1. acetic acid adsorbed on AlN(10-10), with one OH on each top Al and one H on each top N, molecularly adsorbed at 1.08 per nm²: r²SCAN+rVV10 (remark: the surface is metastable, as it has a lower form) surface distortion energy 0.40 eV, ΔE_def of the adsorbate 0.13 eV, interaction energy (E_int) of the distorted fragments, adsorbate and surface -1.43 eV, nonlocal dispersion contribution to the adsorption energy -0.23 eV
2. OH/a-Si3N4 (4.3 F nm⁻², 4.3 NH nm⁻²), molecularly adsorbed at 0.86 per nm²: r²SCAN+rVV10 (remark: one small patch, and a learned potential made the glass; the surface is metastable, as it has a lower form; a bond of the surface opens) surface distortion energy 3.31 eV, ΔE_def of the adsorbate 0.01 eV, interaction energy (E_int) of the distorted fragments, adsorbate and surface -6.41 eV, nonlocal dispersion contribution to the adsorption energy -0.04 eV, adsorption-induced change in zero-point energy 0.15 eV, top harmonic vibrational wavenumber of the adsorbate 3859 cm⁻¹
3. W(NtBu)2(NMe2)2 adsorbed on bare Pt(111), molecularly adsorbed at 0.60 per nm²: r²SCAN+rVV10 surface distortion energy 0.59 eV, ΔE_def of the adsorbate 3.37 eV, interaction energy (E_int) of the distorted fragments, adsorbate and surface -7.95 eV, nonlocal dispersion contribution to the adsorption energy -1.67 eV
4. atomic Br on the H-terminated Si(111) surface, with every outermost Si atom capped by one H, coverage of 0.87 nm⁻²: r²SCAN+rVV10 surface distortion energy 1.78 eV, interaction energy (E_int) of the distorted fragments, adsorbate and surface -2.82 eV, nonlocal dispersion contribution to the adsorption energy -0.14 eV, adsorption-induced change in zero-point energy 0.02 eV, top harmonic vibrational wavenumber of the adsorbate 338 cm⁻¹
5. SiMe3(NMe2) adsorbed on fluorinated α-Al2O3(0001), with 5.1 terminal F and 5.1 bridging F per nm², molecularly adsorbed at 0.73 per nm²: r²SCAN+rVV10 (remark: a bond of the surface opens) surface distortion energy 1.94 eV, ΔE_def of the adsorbate 0.47 eV, interaction energy (E_int) of the distorted fragments, adsorbate and surface -4.07 eV, nonlocal dispersion contribution to the adsorption energy -0.57 eV
6. TaCl5 adsorbed on GaN(0001) with OH on 3/4 of the top Ga atoms and H2O on the remaining 1/4, molecularly adsorbed at 0.95 per nm²: r²SCAN+rVV10 (remark: the slab has an unscreened polarization field; the surface is metastable, as it has a lower form; a bond of the surface opens) surface distortion energy 2.84 eV, ΔE_def of the adsorbate 1.93 eV, interaction energy (E_int) of the distorted fragments, adsorbate and surface -6.68 eV, nonlocal dispersion contribution to the adsorption energy -0.55 eV, adsorption-induced change in zero-point energy 0.03 eV, top harmonic vibrational wavenumber of the adsorbate 365 cm⁻¹
7. pyridine/Nb(110), clean surface, molecularly adsorbed at 0.81 per nm²: r²SCAN+rVV10 surface distortion energy 0.35 eV, ΔE_def of the adsorbate 3.53 eV, interaction energy (E_int) of the distorted fragments, adsorbate and surface -7.46 eV, nonlocal dispersion contribution to the adsorption energy -0.60 eV
8. ZrCl4 adsorbed on fluorinated MgO(111) with 13.1 bridging F per nm², molecularly adsorbed at 1.09 per nm²: r²SCAN+rVV10 surface distortion energy 0.01 eV, ΔE_def of the adsorbate 0.00 eV, interaction energy (E_int) of the distorted fragments, adsorbate and surface -0.39 eV, nonlocal dispersion contribution to the adsorption energy -0.29 eV, adsorption-induced change in zero-point energy 0.01 eV, top harmonic vibrational wavenumber of the adsorbate 425 cm⁻¹
9. SiMe2(NMe2)2 adsorbed on fluorinated bixbyite Y2O3(111), with 3.1 bridging F per nm², molecularly adsorbed at 0.52 per nm²: r²SCAN+rVV10 surface distortion energy 0.18 eV, ΔE_def of the adsorbate 0.57 eV, interaction energy (E_int) of the distorted fragments, adsorbate and surface -2.11 eV, nonlocal dispersion contribution to the adsorption energy -0.69 eV
10. NF3 on the (0001) surface of θ-TaN with a full NH layer in the positions of the next N, molecularly adsorbed at 1.12 per nm²: r²SCAN+rVV10 (remark: an idealized termination; at best metastable, as a reacted form is lower in r2SCAN+rVV10) surface distortion energy 0.00 eV, ΔE_def of the adsorbate 0.00 eV, interaction energy (E_int) of the distorted fragments, adsorbate and surface -0.20 eV, nonlocal dispersion contribution to the adsorption energy -0.16 eV, adsorption-induced change in zero-point energy 0.01 eV, top harmonic vibrational wavenumber of the adsorbate 1037 cm⁻¹
11. HfCp(NMe2)3 adsorbed on bare monoclinic HfO2(001), molecularly adsorbed at 0.95 per nm²: r²SCAN+rVV10 (remark: partly dissociated, with a bond stretched by over 18%; the surface is metastable, as it has a lower form; a bond of the surface opens) surface distortion energy 1.85 eV, ΔE_def of the adsorbate 3.72 eV, interaction energy (E_int) of the distorted fragments, adsorbate and surface -9.67 eV, nonlocal dispersion contribution to the adsorption energy -1.20 eV
12. BF3 adsorbed on a free monolayer of WSe2, coverage 0.66 per nm², intact: r²SCAN+rVV10 surface distortion energy 0.00 eV, ΔE_def of the adsorbate 0.01 eV, interaction energy (E_int) of the distorted fragments, adsorbate and surface -0.26 eV, nonlocal dispersion contribution to the adsorption energy -0.15 eV, adsorption-induced change in zero-point energy 0.01 eV, top harmonic vibrational wavenumber of the adsorbate 1437 cm⁻¹
13. OH adsorbed on the clean RuO2(110) surface, molecularly adsorbed at 0.85 per nm²: r²SCAN+rVV10 (remark: the slab's magnetism is unchecked; the slab's magnetism is probably much exaggerated) surface distortion energy 0.30 eV, ΔE_def of the adsorbate 0.00 eV, interaction energy (E_int) of the distorted fragments, adsorbate and surface -3.36 eV, nonlocal dispersion contribution to the adsorption energy -0.13 eV, adsorption-induced change in zero-point energy 0.13 eV, top harmonic vibrational wavenumber of the adsorbate 3682 cm⁻¹
14. ZrCl4 adsorbed on TiN(111) terminated by a complete F layer on the sites of the next N layer, molecularly adsorbed at 1.08 per nm²: r²SCAN+rVV10 (remark: an idealized termination; at best metastable, as a reacted form is lower in r2SCAN+rVV10) surface distortion energy 0.01 eV, ΔE_def of the adsorbate 0.01 eV, interaction energy (E_int) of the distorted fragments, adsorbate and surface -0.46 eV, nonlocal dispersion contribution to the adsorption energy -0.36 eV, adsorption-induced change in zero-point energy 0.01 eV, top harmonic vibrational wavenumber of the adsorbate 424 cm⁻¹
15. adsorbed PH3 on Ge(111):H with every surface Ge site bearing one H, molecularly adsorbed at 0.80 per nm²: r²SCAN+rVV10 surface distortion energy 0.01 eV, ΔE_def of the adsorbate 0.00 eV, interaction energy (E_int) of the distorted fragments, adsorbate and surface -0.14 eV, nonlocal dispersion contribution to the adsorption energy -0.11 eV, adsorption-induced change in zero-point energy 0.03 eV, top harmonic vibrational wavenumber of the adsorbate 2399 cm⁻¹
16. HfCp(NMe2)3 adsorbed on bare Al(111), coverage 0.91 per nm², intact: r²SCAN+rVV10 surface distortion energy 0.53 eV, ΔE_def of the adsorbate 0.86 eV, interaction energy (E_int) of the distorted fragments, adsorbate and surface -2.26 eV, nonlocal dispersion contribution to the adsorption energy -0.70 eV